DFT results

formula  space group  case  functional  remark  result  experimental value
PtIn2  Fm-3m  manganese incorporated on the platinum sublattice, 1 in 8  r2SCAN  -  lattice constant a 6.420 Å; mean distance from the doped site to its 8 nearest neighbours 2.798 Å; change in volume per atom 0.734 %  -
RhCo3Ni2 (11-20)  P3m1  3.8 Å film  vdW-DF-C09  -  work function 4.3 eV  -
VPd2Cu  -  (110) film, about 8 Å thick, with Ni for the outermost Cu  PBEsol  -  work function 4.7 eV  -
BaCa2P2  P-3m1  -  HISS  -  computed smallest direct gap 2.559 eV  -
Mg2Zr3Pd3  P6_3/mcm  -  LDA  -  density of states within about 0.4 eV of the Fermi level 0.832 states/eV per atom  -
Sc3Ti2TaN6  C2/m  W substituting for Ti, 1 in 6  PBEsol  -  substitution energy 3.1 eV  -
Ta3S5  P1  arsenic incorporated on the sulfur sublattice (site 7 of 10), 1 in 20  PBEsol  -  substitution energy 2.1 eV  -
TaNb2MoS8  Pmm2  neutral missing sulfur atom (site 1 of 4), 24-atom cell, from the pure elements  rVV10  -  formation energy 3.1 eV  -
Rh2Pt7  P-31m  cobalt incorporated on the platinum sublattice (next to 6 Pt and 6 Rh), 1 in 21  PBEsol+DMFT  -  largest lasting moment of a d shell in the paramagnet 1.816 μB; largest instantaneous moment of a d shell 2.053 μB  -
MgCu6Si2  P4/mmm  neutral missing magnesium atom, 36-atom cell  r2SCAN  -  mean outward shift of the defect site's first shell of neighbours 0.002 Å; largest shift of a host atom 0.033 Å  -
TiCoPtAl  I-4m2  -  HISS  -  volume 13 Å³ per atom  -
Fe2Bi5O12  P-1  Se substituting for O (site 3 of 4), 1 in 24  PBEsol+DMFT  not the ground state  largest lasting moment of a d shell in the paramagnet 3.841 μB; largest instantaneous moment of a d shell 3.960 μB  -
HfNb4MoN6  R3  phosphorus incorporated on the nitrogen sublattice (site 1 of 2), 1 in 24  OFR2  doubtful: it includes the strain energy of another functional's geometry  substitution energy 3.8 eV  -
Sc5Ru4Rh (101)  P4/mmm  9.3 Å film  HSE06  -  work function 3.5 eV  -
FrInO2  I-42d  -  HSE06  -  computed band gap 3.1 eV  -
KTaO3 (potassium metatantalate)  C2/m  neutral missing oxygen atom (site 2 of 3), 30-atom cell, from the pure elements  PBEsol  -  formation energy 6.7 eV  -
BaCu2Al3  P6/mmm  neutral copper on the aluminum site, 36-atom cell  PBEsol  -  density of states within about 0.4 eV of the Fermi level 0.412 states/eV per atom  -
phi-AgIn2  I4/mcm  Lu substituting for In, 1 in 16  LDA  doubtful: it includes the strain energy of another functional's geometry  substitution energy -0.9 eV  -
YZr2Zn  P4mm  neutral missing zirconium atom (next to 1 Y, 4 Zn and 8 Zr), 32-atom cell, from the pure elements  HSE06  doubtful: it includes the strain energy of another functional's geometry  formation energy 2.1 eV  -
PdAl3  Pnma  -  r2SCAN  -  lattice constant a 6.706 Å; lattice constant b 7.721 Å; lattice constant c 5.014 Å; density 4.794 g/cm³; mean distance to the nearest neighbour 2.531 Å; shortest distance between two atoms 2.525 Å  PdAl3 (phase not stated): density 4.583 g/cm³ (X-ray)
Ruddlesden-Popper distrontium titanate (100)  I4/mmm  5.8 Å film  HISS  -  electron affinity 1.3 eV  -
LaPtPdIn  R3m  Cd substituting for In, 1 in 8  HSE06  doubtful: it includes the strain energy of another functional's geometry  substitution energy 0.5 eV  -
Sc4ZrAg5 (110)  P4/mmm  4.7 Å film  PBEsol  -  work function 3.7 eV  -
In2GaAlN4  I-4  cadmium incorporated on the indium sublattice (site 1 of 2), 25% Cd  r2SCAN  -  lattice constant a 4.757 Å; lattice constant c 9.295 Å; mean distance from the doped site to its 4 nearest neighbours 2.247 Å; change in volume per atom 0.760 %  -